First-principles data

- uncovered β-Ga2O3 (010) surface, ordered monolayer of the sulfonic acid C4H10O3S (R-SO3H → RSO3* + H*, R = butyl, H* on a surface anion): BEEF-vdW on rev-vdW-DF2 geometries (remark: this kind of calculation missed its lab check) surface coverage that minimizes the energy per molecule (out of 1.46, 2.91 and 4.37) 1.46 molecules/nm²
- ordered Ga0.875Al0.125As (space group #216), nickel substituting for aluminum, ordered alloy, elemental reference states for all atomic chemical potentials: rev-vdW-DF2 with HSE06 band edges (remark: not checked against measurements) formation energy with the Fermi level at midgap 1.76 eV, lowest-formation-energy charge state at midgap -1 e
- HfSiO4 (space group I41/amd), interstitial Au, in the lowest form on its migration path: HSE06 (remark: a rival form or path lies close; not checked against measurements) defect relaxation volume in charge state -1 at E_F = E_VBM 15.3 Å³, defect relaxation volume in charge state -1 at E_F = E_CBM 11.3 Å³
- OH adsorbed on silicon-terminated PtSi(011) (lattice axes b < a < c) with a precoverage of 15.8 Si per nm², slab cell with a surface area of 1.58 nm²: rev-vdW-DF2 (remark: this method missed its lab check on clean surfaces; the surface itself rearranges; the layer rearranges into a lower form than its reference; the search may have missed a lower arrangement of the layer) formation energy referenced to gas-phase H2O and H2 -1.32 eV, E_ads − E_ads(clean surface), positive if weaker 0.15 eV
- abstraction B(CH3)3(g) + Cl(g) → B(CH2)(CH3)2(g) + HCl(g): transition-state theory with Eckart tunneling on PW6B95-D3(BJ)//ωB97X-D3(BJ) (remark: a lower saddle may exist; overstated, as the saddle lies below the reactants) log10 of the bimolecular rate constant in cm³/(molecule·s) at 100 °C (high-pressure limit) -9.3, log10 of the bimolecular rate constant in cm³/(molecule·s) at 200 °C (high-pressure limit) -9.4, log10 of the bimolecular rate constant in cm³/(molecule·s) at 300 °C (high-pressure limit) -9.5, log10 of the bimolecular rate constant in cm³/(molecule·s) at 400 °C (high-pressure limit) -9.6
- pristine m-HfO2(-111) surface, band of the skeletal bend at Si bonded to two C, N and O (mixed with the antisymmetric Hf-O stretch of O bonded to two Hf and Si; the higher in wavenumber of 2 such; one mode per cell) at the reacting site after the step SiMe2(NMe2)2 → SiMe2(NMe2)* + NMe2*, 1.3 nm² per periodic cell: r2SCAN+rVV10 (remark: not checked against measurements; the product may have lower forms; less sure, as it couples to atoms that were held) infrared intensity per cell for polarization perpendicular to the surface 6.2 km/mol
- amorphous In-Zn-O with In:Zn = 1:5, In atom (neighbours O at 2.18, 2.18, 2.19, 2.19, 2.21 and 2.27 Å; nearest metal Zn at 3.11 Å; 6.16 Å from the defect) at an O vacancy holding one H (charge 0; as H on metal; the missing O was bonded to 1 In and 3 Zn; nearest metals Zn at 1.9 Å, Zn at 2.2 Å, Zn at 2.2 Å, In at 2.7 Å and Zn at 3.1 Å): LAK on r2SCAN geometries (remark: not checked against measurements; a learned potential made the glass; it may ionize in a larger cell; the isotropic part lacks core polarization; this form is never the stable one in HSE06) isotropic hyperfine interaction with the indium-115 nucleus 56.8 MHz, principal value of A(¹¹⁵In) with the smallest magnitude 55.2 MHz, ¹¹⁵In hyperfine coupling tensor principal component (intermediate in magnitude) 55.4 MHz, largest-magnitude principal value of the ¹¹⁵In hyperfine tensor 59.6 MHz
- wurtzite gallium nitride (space group #186), niobium substituting for gallium, charge 0, spin 1, about C3v symmetry, nucleus: Ga with 4 N at 1.93 to 1.96 Å, 3.32 Å from the atom with the most spin, mean of 3 alike: r2SCAN on HSE06 geometries (remark: the isotropic part lacks core polarization; in a test radical the isotropic part was over 25% off the all-electron value) ⁶⁹Ga isotropic hyperfine coupling 43.0 MHz, ⁶⁹Ga anisotropic hyperfine parameter b (A∥ = a + 2b) 1.57 MHz
- reaction Ni(dmap)2* → Ni(CH3N(CH3)CH2C(CH3)O)(dmap)* + H* on Ni/Si-terminated NiSi(111), dmap: 1-dimethylamino-2-propoxide: optB88-vdW//rev-vdW-DF2 (remark: this method puts whole depositions too far uphill) reaction energy at infinite separation of the adsorbed species 0.38 eV
- adsorbed Sb monomer on the clean (001) surface of beta-Mo2N: transition-state theory on r2SCAN+rVV10 with rev-vdW-DF2's prefactor (remark: this method missed its lab check on barriers; the slab's magnetism may be an artefact) jump rate per path along the easiest diffusion direction at 25 °C 1e-18 s⁻¹, jump rate per path along the easiest diffusion direction at 100 °C 1.5e-12 s⁻¹, jump rate per path along the easiest diffusion direction at 250 °C 1.5e-05 s⁻¹, jump rate per path along the easiest diffusion direction at 400 °C 0.12 s⁻¹
- adsorbed NF3 on clean In0.5Ga0.5As(110), coverage 0.69 × 10¹⁴ cm⁻², molecular state: ωB97M-V//r2SCAN+rVV10 (remark: the same calculation in r2SCAN+rVV10 missed its lab check; the alloy is an ordered stand-in; at best metastable, as a reacted form is lower in r2SCAN+rVV10) binding energy to the surface (negative if bound) -0.27 eV
- monoclinic zirconia (space group #14), tungsten substituting for zirconium, charge -1, spin 3/2, about C1 symmetry, nucleus: Zr with 7 O at 2.05 to 2.27 Å, 3.18 Å from the atom with the most spin: r2SCAN on HSE06 geometries net unpaired spin inside the atomic Voronoi polyhedron 0.012 electrons
- GaAlAs2 (P-4m2) with Si on 3.12% of the Ga sites (3.4×10²⁰ cm⁻³), ordered alloy, periodic array of neutral dopants, at the undoped r2SCAN lattice, no spin-orbit coupling: r²SCAN (remark: not checked against measurements) VBM shift upon doping, with host-core alignment -0.024 eV, Bloch spectral weight of the VB edge 99 %, atom-projected weight of Si at the valence band edge E_V 0.1 %, ΔE_CBM (doped minus undoped, host cores aligned) -0.070 eV, conduction-band-edge spectral weight after doping 95 %, atom-projected weight of Si at the conduction band edge E_C 3.9 %
- isolated Sc atom on substrate-free 1H-WSe2 single layer with two side-by-side through-thickness Se divacancies: RPBE on r2SCAN+rVV10 geometries (remark: not checked against measurements; leaving the opening costs more) ΔE‡ for passage through the sheet, relative to the landing site 1.27 eV, permeation barrier across the sheet, referenced to the lowest-energy site 1.28 eV
- oxidation of the Ge–Ge bond in the germanium cluster model Ge(OH)2F–GeH3 by peracetic acid in aqueous solution, stepwise oxidative pathway, 1 M etchant, 3 added explicit waters: ωB97M-V/SMD//B3LYP-D4 (remark: this method missed its lab check; probably too high, as this functional overestimates saddles with a long O-O bond) Gibbs energy of the third transition state relative to the separated reactants (Ge-O forms, Ge-Ge breaks and O-O breaks, 25 °C) 108.5 kJ/mol
- gaseous GaMe2(nBu), name: butyldimethylgallium: binary-encounter-Bethe (BEB) theory on G0W0 levels//ωB97X-D3(BJ) (remark: this method missed its lab check) maximum total electron ionization cross section σ_max 21.9 Å²